PBEsol predicts that the band of the bend of CH bonded to two C and Ru (mixed with the C-C stretch of CH3 bonded to C; C-C stretch of CH2 bonded to C and Ru; the higher in wavenumber of 2 such; one mode per cell) at the reacting site after the step O-H* + Ru(EtCp)(dmpd) → O-Ru(dmpd)* + EtCpH (dmpd = 2,4-dimethylpentadienyl) on α-cristobalite SiO2(101) with 4.9 single silanols per nm² (1.6 nm² cell) (remark: such values missed their lab check in r2SCAN+rVV10; the product may have lower forms) has a harmonic frequency of 1172 cm⁻¹.